Calculated properties

## beta′-AgZn (Pm-3m), biaxial ε∥ = -1%, (001) plane
r²SCAN results
crystal density: 9.342 g cm⁻³
average nearest-neighbor distance: 2.715 angstrom
shortest Zn nearest-neighbour distance: 2.715 angstrom
longest Zn bond length in the first coordination shell: 2.715 angstrom
strain along the (001) plane normal: 1.270 %

## ZrTiI8 (C2)
HSE06 results
calculated direct band gap: 2.022 eV

## Lu5Co19B6 (P6/mmm)
GGA-PBE results
enthalpy of formation: -0.38 eV atom⁻¹

## HfZr3Si2Ge2 (Pm)
GGA-PBE results
mean Zr-site bond distance (CN = 7): 2.812 angstrom

## gallium(III) phosphate (I-4)
PBE+D3(BJ) results
K0: 27 GPa

## NdAlSi (neodymium aluminum silicide) (I41md), biaxial ε∥ = -1.5%, (001) plane
PET-OMat-S (machine-learned potential) results
volume: 21.3 Å3/atom

## tetragonal perovskite SrTaNO2
GGA-PBEsol results
hole conductivity effective mass (directional harmonic mean): 0.370 mₑ

## BAl2AsSb2 (Cm)
WC results
remark: doubtful: the gap is so narrow that the bands may be inverted
average electron effective mass: 0.25 mₑ

## aluminum orthotantalate (C2/m)
GGA-PBEsol results
calculated direct band gap: 4.309 eV

## Cs3Rb3O2Br2 (Fmmm)
PBE0@PBE results
calculated VBM–CBM gap: 2.40 eV

## PbZnSeTe (P3m1)
r²SCAN results
enthalpy of formation: -0.50 eV atom⁻¹

## RbW2O6 (rubidium tungsten oxide) (Fd-3m), biaxial ε∥ = -1.6%, (001) plane
LDA results
crystal density: 6.939 g cm⁻³
average nearest-neighbor distance: 2.044 angstrom
shortest O nearest-neighbour distance: 1.900 angstrom
longest O bond length in the first coordination shell: 1.914 angstrom
strain along the (001) plane normal: 1.159 %

## ThV2H2 (thorium vanadium hydride) (P6/mmm), in the ThCu2H2 lattice
r²SCAN results
calculated VBM–CBM gap: 0.00 eV

## ordered Sn0.2Ge0.4Si0.4 (R3m)
PET-OMAD-S (machine-learned potential) results
enthalpy of formation: 0.07 eV atom⁻¹

## rhombohedral BiAlO3, [0001] axis strained by +2.4%, remaining dimensions unchanged
GLLB-SC results
average electron effective mass: 0.44 mₑ

## Ta4WHfC6 (tantalum tungsten hafnium carbide) (P3m1)
GGA-PBE results
crystal density: 14.18 g cm⁻³
average nearest-neighbor distance: 2.232 angstrom
a: 3.174 angstrom
unit-cell edge length c: 15.54 angstrom
mean Hf-site bond distance (CN = 6): 2.299 angstrom